Simulation summary

compound  symmetry  functional  remark  hole mass (harmonic mean over directions) [m_e]
Sn2TeS6  #162  SCAN  -  1.546
RbTlTeSe4  Cm  r²SCAN  doubtful  0.774